ScAgTe2 (space group R3m) by LDA => formation energy -0.77 eV/atom
GaBP2 (space group R3m), +3% (0001) biaxial strain by LDA => volume 16.3 Å³/atom
CaRhAl4Si2 (space group P4/mmm), with the lattice vectors of SrRhAl4Si2 by r2SCAN => calculated band gap Eg 0.00 eV
rocksalt TiN, (111) biaxial strain, ε∥ = +2%, ε⊥ = 0 by MEAM (force field) => wavenumber of the lowest-lying optical phonon at the Brillouin zone centre (negative if imaginary) 510.8 cm-1
CsLi2Sb (space group Pmmn) by PBEsol => G_Hill 10.35 GPa, Young's modulus E in the Hill approximation 25.78 GPa, νH 0.245, longitudinal sound velocity vl (polycrystalline) 2.909 km s⁻¹, transverse wave speed cT in a polycrystalline solid 1.691 km s⁻¹
NbWMo2 (space group P4/mmm) by MACE-MPA-0 (machine-learned potential) => volume 16.4 Å³/atom
SrGa2O4 (space group C2) by PBEsol => εs 14.0; vs measured: SrGa2O4 (P21/c): static permittivity 9.2 (ceramic, microwave frequency, sintered at 1275 C)
Na2Hf2O5 (space group C2/m), +0.75% uniaxial strain along [100] by r2SCAN => wavenumber of the lowest-lying optical phonon at the Brillouin zone centre (negative if imaginary) 40.70 cm-1, average ε∞ 2.890, directionally averaged long-wavelength refractive index 1.700
LiCuInAlS4 (space group I-4) by revPBE0 => elastic tensor component C44 34.64 GPa, frequency of the highest optical mode at Γ in the computed cell 422.4 cm-1, νH 0.297, longitudinal sound velocity vl (polycrystalline) 5.106 km s⁻¹, transverse wave speed cT in a polycrystalline solid 2.744 km s⁻¹, θD from the mean sound velocity 330.9 K
LiSnSb (space group P3m1) by rev-vdW-DF2 => formation energy -0.21 eV/atom
NiCoO2 (space group R-3m), +3.6% (0001) biaxial strain by LDA => density of states within about 0.2 eV of the Fermi energy 0.538 states/eV per atom, mean Fermi velocity ⟨vF⟩ 2.023 10⁵ m/s, strain energy 22.94 meV per atom, average in-plane stress (tensile positive) 10.71 GPa
AgAl2O3Br (space group Cm) by PBEsol => B0 70 GPa